[DFT-PBEsol] Ru2Ni3Al5 (space group #65) (remark: without LO-TO splitting): highest Γ-point phonon frequency = 396 cm⁻¹